Simulation summary

We ran B2GP-PLYP-D3(BJ)//ωB97X-D3(BJ) on the gas-phase dissociative ionization e⁻ + PdCl2(PMe3) → PdCl(PMe3) + Cl⁺ + 2 e⁻ (remark: not checked against measurements) and found that its E_th (thermochemical, 0 K) is 16.30 eV. We ran CCSD(T)//ωB97X-D3(BJ) on e + Al(SiH3) → Al+ + SiH3- + e (ion-pair production, gas phase) (remark: not checked against measurements) and found that its E_th (thermochemical, 0 K) is 7.02 eV. We ran B2GP-PLYP-D3(BJ)//ωB97X-D3(BJ) on O⁻ formation from gaseous BO(OH) by electron-induced ion-pair dissociation, leaving B(OH)⁺ (remark: not checked against measurements) and found that its E_th (thermochemical, 0 K) is 15.88 eV. We ran B2GP-PLYP-D3(BJ)//ωB97X-D3(BJ) on H-atom loss on electron ionization of gaseous Si2H4 (products: Si2H3⁺ + H + 2 e⁻) (parent molecule: disilene) (remark: not checked against measurements) and found that its E_th (thermochemical, 0 K) is 10.76 eV. We ran B2GP-PLYP-D3(BJ)//ωB97X-D3(BJ) on the gas-phase dissociative ionization e⁻ + Ir(hfac)(CO)2 → Ir(hfac)(CO) + CO⁺ + 2 e⁻ (hfac: hexafluoroacetylacetonato) (remark: not checked against measurements) and found that its E_th (thermochemical, 0 K) is 17.21 eV. We ran r²SCAN-D4//ωB97X-D3(BJ) on the gas-phase dissociative ionization e⁻ + Zn(OEt)2 → Zn(OEt)⁺ + OEt + 2 e⁻ (remark: not checked against measurements; a structure keeps a stray imaginary mode) and found that its E_th (thermochemical, 0 K) is 11.58 eV. We ran r²SCAN-D4//ωB97X-D3(BJ) on the gas-phase dissociative ionization e⁻ + B(OMe) → B + OCH3⁺ (rearranged) + 2 e⁻ (remark: not checked against measurements) and found that its E_th (thermochemical, 0 K) is 13.48 eV. When the gas-phase dissociative ionization e⁻ + AlH(vinyl) → AlH⁺ + C2H3 + 2 e⁻ is calculated with PBE0-D3(BJ)//ωB97X-D3(BJ) (remark: not checked against measurements), the E_th (thermochemical, 0 K) is 10.54 eV. When the gas-phase dissociative ionization e⁻ + GeMeBr2 → GeBr2 + CH3⁺ + 2 e⁻ is calculated with CCSD(T)//ωB97X-D3(BJ) (remark: not checked against measurements), the E_th (thermochemical, 0 K) is 11.11 eV. We ran ωB97M-V//ωB97X-D3(BJ) on the dissociative attachment process e + GeF4(NH3) → F⁻ + GeF3(NH3) in the gas phase (remark: not checked against measurements) and found that its E_th (thermochemical, 0 K) is 1.96 eV. When the gas-phase ion-pair formation e⁻ + Zr(SiCl3)Cl3 → Zr(SiCl3)Cl2⁺ (rearranged) + Cl⁻ + e⁻ is calculated with B2GP-PLYP-D3(BJ)//ωB97X-D3(BJ) (remark: not checked against measurements), the E_th (thermochemical, 0 K) is 7.86 eV. We ran B2GP-PLYP-D3(BJ)//ωB97X-D3(BJ) on the gas-phase DEA channel HfCl2(NH2)2 + e⁻ → HfCl2(NH2) + NH2⁻ (remark: not checked against measurements) and found that its E_th (thermochemical, 0 K) is 3.98 eV.